formula & symmetry & case & theory & remark & result \\
\hline
first transition state in the aqueous cleavage of the Si-N bond of Si(NH2)-NH at a corner of the cage Si4(NH)6, whose other corners bear H (a cluster model of silicon nitride) by water (helped by H3PO4) & - & 3 further explicit waters, etchant at 1 mol/L, associative path; at this point: Si-O forms & B3LYP-D4/C-PCM & - & Si-N distance (bond to the leaving group) 1.860 Å; magnitude of the imaginary frequency 58 cm-1; Si-O distance (forming bond) 2.662 Å; angle between the forming bond and the bond to the leaving group 179 degrees \\
amorphous In-Ga oxide (In:Ga = 1:1) & - & O atom (bonded to 2 In and 2 Ga; 3.30 Å from the defect) at an O vacancy (charge 0; the missing O was bonded to 1 In and 2 Ga; nearest metals Ga at 1.4 Å, Ga at 1.6 Å, In at 2.6 Å, In at 3.8 Å and In at 3.9 Å) & r2SCAN meta-GGA & not checked against measurements; a learned potential made the glass; with the core hole its sign may differ & initial-state O 1s binding-energy shift (relative to its element's mean in the defect-free film) 0.70 eV; initial-state O 1s binding-energy shift (relative to the same atom without the defect) -0.29 eV \\
Ga$_2$O$_3$ in the amorphous phase & - & O atom (neighbours Ga at 1.85 Å (which has 4 O), Ga at 1.89 Å (4 O), Ga at 1.96 Å (5 O); 3.46 Å from the defect) at an O vacancy holding one H (charge 0; as H on metal; the missing O was bonded to 3 Ga; nearest metals Ga at 1.6 Å, Ga at 2.0 Å, Ga at 2.1 Å, Ga at 3.3 Å and Ga at 3.4 Å) & r2SCAN meta-GGA & a learned potential made the glass; this form is never the stable one in HSE06 & net s spin on the atom (in its PAW sphere) 0.006 electrons; net p spin on the atom (in its PAW sphere) 0.036 electrons \\
AlHf$_2$ & I4/mcm & r2SCAN-relaxed structure & r2SCAN+SOC + Boltzmann transport with a constant mean free path & the same calculation in r2SCAN missed its lab check; so anisotropic that a polycrystal's value can lie far from the mean & apparent carrier density from the size of the mean Hall coefficient at 295 K 3.81 ×10²² cm⁻³; Hall mobility at 295 K per nm of mean free path 1.19 cm²/(V s) \\
a-InGaZnO (In:Ga:Zn = 1:1:2) & - & O atom (bonded to 1 In and 3 Zn; 3.53 Å from the defect) at interstitial H (charge +1; as a hydroxyl; nearest metals Zn at 2.5 Å, Zn at 2.6 Å, In at 2.8 Å, Zn at 2.8 Å and Zn at 2.9 Å) & r2SCAN meta-GGA & such values missed their lab check; a learned potential made the glass & quadrupole coupling C_Q of ¹⁷O 4.16 MHz; field-gradient asymmetry η 0.20 \\
HI/IrAl(110) with mixed Al/Ir termination & - & - & detailed balance with unit sticking on rev-vdW-DF2 & this method missed its lab check on binding energies & log10 of the desorption rate constant in s⁻¹ (200 °C) 8.8; log10 of the desorption rate constant in s⁻¹ (300 °C) 9.8; log10 of the desorption rate constant in s⁻¹ (400 °C) 10.5 \\
dissociation of adsorbed Mo(NH$_3$)F into adsorbed Mo(NH$_3$) and F on Mo/N-terminated β-Mo$_2$N(001) & - & - & rev-vdW-DF2 & - & Mo-F distance in the transition state (breaking bond) 3.24 Å; magnitude of the transition state's imaginary frequency (rigid slab) 56 cm-1; net Bader charge on the adsorbate in the transition state -0.45 e; zero-point correction to the forward barrier -0.01 eV \\
single O-for-Si substitution in the terminating Si plane of Mo$_3$Si(110) & - & O displaced from the lattice site after relaxation & rev-vdW-DF2 & - & height of O above the clean surface's top atoms -0.24 Å; displacement of O from the lattice site 0.84 Å; distance from O to the nearest Mo 2.05 Å; Bader charge of O -1.09 e; largest displacement of a host atom 0.24 Å \\